DFT results

* Ga on CdSe(10-10): DFT (r2SCAN) specific interface energy γ_i 0.25 J m⁻²
* cubic LaBi(100) contact on tetragonal HfO2(001): r2SCAN+rVV10 with HSE06 band edges (remark: this method failed a lab check: a barrier's change between two metals on one substrate) n-type SBH 1.37 eV, p-type SBH 4.94 eV
* Pm-3m ZrRu(110) on Fm-3m HoTe(100): r2SCAN+rVV10 ideal work of separation 2.01 J m⁻², shortest film–substrate distance 2.63 Å, Φ(ZrRu) − Φ(HoTe) 0.95 eV
* monoclinic ScAl3N4(010) [wurtzite (11-20)]/tetragonal Bi2O2Se(112): r2SCAN+rVV10 ideal work of separation 1.03 J m⁻², shortest film–substrate distance 1.78 Å, interface dipole (ID) -0.16 eV
* amorphous Ca0.5P0.5O1.5N0.17 on Ge: DFT (r2SCAN) (remark: a learned potential made the glass; this method failed its lab check) insulator density 2.678 g/cm³, ε_∞ of the gate dielectric 2.560
* cubic BaF2(110)/cubic Fe(110): r2SCAN+rVV10 (remark: this method missed its lab check) film's static dielectric constant along the surface normal 7.42
* orthorhombic Sr3Sn2O7(100)/cubic AgCl(100): r2SCAN+rVV10 ideal work of separation 1.04 J m⁻², shortest film–substrate distance 2.39 Å, interface dipole (ID) -2.48 eV
* C2/m Nb2Se(001) on Pm-3m RuAl(110): r2SCAN+rVV10 ideal work of separation 2.19 J m⁻², shortest film–substrate distance 2.52 Å, Φ(Nb2Se) − Φ(RuAl) -1.13 eV
* InP(001)/ScSn2 interface: DFT (r2SCAN) specific interface energy γ_i 0.01 J m⁻²
* cubic Ir(100) contact on tetragonal AlInAs2(001) [zincblende (100)]: r2SCAN+rVV10 with HSE06 band edges (remark: this method failed a lab check: a barrier's change between two metals on one substrate) n-type SBH 0.44 eV, p-type SBH 0.95 eV
* bilayer TeO2: r2SCAN+rVV10 W_sep 0.436 J m⁻², shear-mode force constant per unit area 37.0 GPa/nm, interlayer gap d_gap (nucleus to nucleus) 2.075 Å
* amorphous SiO2/predominantly crystalline HfO2 with an oxide layer of 50% aluminum and 50% titanium at 3.6×10¹⁴ cations/cm²: DFT (r2SCAN) (remark: a learned potential made the glass; this method failed its lab check) V_th shift 0.027 V, Δt (thickness added to the stack) 1.157 Å, relative energy per cation (crystalline oxide = 0) 0.302 eV
* cubic TaC(100)/tetragonal V8N(100): r2SCAN+rVV10 ideal work of separation 4.25 J m⁻², shortest film–substrate distance 2.05 Å, Φ(TaC) − Φ(V8N) -1.31 eV
* interface of In0.1875Ga0.8125As0.75P0.25 with AlAs grown on In0.5Al0.5P(001): HSE06+SOC conduction-band edge of AlAs above that of In0.1875Ga0.8125As0.75P0.25 0.193 eV, valence-band edge of In0.1875Ga0.8125As0.75P0.25 above that of AlAs 0.491 eV, computed band gap of In0.1875Ga0.8125As0.75P0.25 1.295 eV, computed band gap of AlAs 1.979 eV
* Pm-3m NbIr3(100) on I-42m Cu2CdSnS4(001): r2SCAN+rVV10 with HSE06 band edges (remark: this method failed a lab check: a barrier's change between two metals on one substrate) n-type SBH 0.56 eV, p-type SBH 0.51 eV
* 1L-phosphorene contacted by Ta(111): r2SCAN+rVV10 with HSE06 band edges (remark: the sheet didn't stay whole; this method failed a lab check: a barrier's change between two contacts, against spectra) n-type SBH 0.954 eV, p-type SBH 0.563 eV